When SrLaNi4P4 [P4/mmm] is calculated with r²SCAN, the V/N is 16.4 Å³/atom.
When the Lu-Zn compound LuZn2 [Imma] is calculated with r2SCAN+rVV10, the E_f is -0.42 eV per atom.
We ran r²SCAN on LaNiP [P63/mmc] (element: Ni) and found that its mean Ni 2p3/2 core-level shift due to screening is -0.02 eV.
We ran r2SCAN+rVV10 with independent particles and HSE06's gap, at 1310 nm on LiAgNb2O6 [Cc] (gap: HSE06, wavelength: 1310, thickness: 500) and found that its n at 1310 nm (for ħω < direct E_g) is 2.33 and its birefringence Δn at 1310 nm for a photon energy below the direct gap is 0.054.
When LiAsCl6 [R-3] is calculated with r2SCAN+rVV10, the magnetization M is 0.00 μB per atom.
When Pt5PbSn [P4/mmm] is calculated with r²SCAN, the magnetization M is 0.00 μB per atom.
When rubidium aluminum titanium oxide (RbAlTiO4) [Pmm2] is calculated with r²SCAN, the E_f is -3.03 eV per atom.
We ran r²SCAN on AuSbTe [Pca21] and found that its E_f is -0.10 eV per atom.